Ba₇(O₂)₈ (I4/mmm)
functional: r2SCAN+rVV10
remark: the magnetic order is undecided
net magnetization: 0.1 μB/atom

FeCo₃AlSi (P3m1)
functional: r²SCAN
net magnetization: 1.0 μB/atom

CdAs₄ (P4₁2₁2), temperature: 300, bands: hse06, carriers: holes, doping: 19
functional: strained cells' levels (r2SCAN, without spin-orbit coupling)
hole deformation potential Ξh: 1.6 eV

LiGaGeSi4As2 (R3m)
functional: r2SCAN+rVV10
ΔEf: -0.2 eV/atom

RbCu₂SbSe₄ (P3₁21)
functional: r²SCAN
D_calc: 5.02 g/cm³
decomposition energy (negative if stable): 62 meV per atom
cohesive energy: 3.10 eV/atom

Ra₂Ni₂Cu (P3̄m1)
functional: r²SCAN
D_calc: 7.12 g/cm³
decomposition energy (negative if stable): 68 meV per atom
cohesive energy: 3.16 eV/atom
DOS at EF: 0.57 per eV per atom

silver aluminium diselenide (P2₁2₁2₁), temperature: 300
functional: Boltzmann equation in r2SCAN+rVV10
r2SCAN BTE lattice thermal conductivity at 300 K, averaged over x, y and z: 0.34 W/mK
smallest principal value of the lattice thermal conductivity tensor at 300 K from the Boltzmann transport equation with r²SCAN: 0.32 W/mK
max/min LTC anisotropy at 300 K (DFT-r2SCAN + BTE): 1.12
r2SCAN+vdW average phonon linewidth-to-frequency ratio at 300 K: 7.0 %
coherence fraction κC/(κP + κC) at 300 K in vdW-corrected r2SCAN: 61 %

Y3C12As2 (P-3m1)
functional: rev-vdW-DF2
mean atomic volume: 13 Å³/atom

Cs5KTi2O7 (P21), (100) surface
functional: r²SCAN
γ_surf: 0.3 J/m2

Cr₉C₇N₂ (P6̄m2), spin-orbit: if heavy
functional: r²SCAN
phonon-limited resistivity at 300 K along the most conductive direction (r2SCAN, with any spin-orbit correction): 6.52 micro-ohm cm
ρ_max/ρ_min over directions (r2SCAN, SOC-corrected where applicable): 1.47
phonon contribution to the resistivity at 77 K from Ziman's formula with the r2SCAN functional and any spin-orbit coupling (SOC) correction: 0.16 micro-ohm cm
temperature coefficient of the phonon-limited resistivity at 300 K (r2SCAN, with any spin-orbit correction): 0.565 % per K
Drude relaxation time at 300 K (r2SCAN, with any spin-orbit correction): 54.9 fs
plasma frequency (r2SCAN, with any SOC correction): 3.28 eV

CoPtSi (Pnma), (112) facet
functional: r²SCAN
work function φ: 4.8 eV

CsSi₈H (P2/m)
functional: r²SCAN
B0: 51 GPa

Lu8Zr5O22 (Amm2)
functional: r2SCAN0
remark: without LO-TO splitting
highest Γ-point phonon frequency: 867 cm^-1

CuBe₂AlS₄ (I4̄), (103) facet
functional: r²SCAN
γ_surf: 0.8 J/m2

LaTiS₃ (Pnma)
functional: r²SCAN
net magnetization: 0.0 μB/atom

ordered Tl₂Hf₀.₅Ti₀.₅O₃ (Amm2)
functional: an independent-particle absorption spectrum (r2SCAN, shifted to HSE06's gap)
computed blueshift of the optical absorption onset from the electronic band gap: 1.33 eV
birefringence (λ = 589 nm): 0.063
RI at 589 nm: 2.22

LiRu₇N (Cmc2₁)
functional: r²SCAN
ΔEf: -0.1 eV/atom

tetragonal Nb₅Ge₃
functional: r²SCAN
mean atomic volume: 17 Å³/atom

In₆Sn₅ (I4/mmm)
functional: r²SCAN
current spin polarisation (positive for majority spin): 0.00 %
lowest plasma frequency ωp along any direction: 7.05 eV
plasma frequency maximized over polarization directions: 9.31 eV
ρλ product: 9.0 10⁻¹⁶ Ω m²
ρ × λ (best axis): 7.8 10⁻¹⁶ Ω m²
product of bulk resistivity and mean free path along the least favourable axis: 13.2 10⁻¹⁶ Ω m²

NdB₂C (Pbam)
functional: r²SCAN
r2SCAN resistivity of a square wire of width 8 nm at 300 K: 45.6 micro-ohm cm

TlBa₂TaO₆ (Fm3̄m)
functional: G₀W₀@r2SCAN
G0W0 Fermi surface complexity factor for electrons: 2.8
G₀W₀ conduction-band effective mass in the light-mass direction: 0.34 m0
maximum eigenvalue of the G0W0 electron effective mass tensor: 0.34 m0
assured electron Fermi-surface complexity factor Nv*K* at the G₀W₀ level: 2.8
assured conduction-band density of states effective mass in the G0W0 approximation: 0.68 m0

Y₆Al₂N (Fm3̄m)
functional: PBEsol with the coupling to phonons
linear specific heat coefficient: 19.39 mJ/(mol K²)

PtSiS (Pca2₁)
functional: Slack's formula on r2SCAN's elastic constants
κL (Slack, 300 K): 13.8 W/mK

ordered Hg₀.₇₅Zn₀.₂₅S (Pmn2₁)
functional: derived from AMSET without the carriers' screening of phonons (r2SCAN's bands fitted to HSE06's, with spin-orbit coupling), and from the phonons' Boltzmann equation (r2SCAN+rVV10)
p-type zT_max at 600 K with κ_lat extrapolated from 300 K: 0.98